First-principles data

compound; system; method; vacuum work function [eV]
MoNbS4; sheet; LDA; 6.2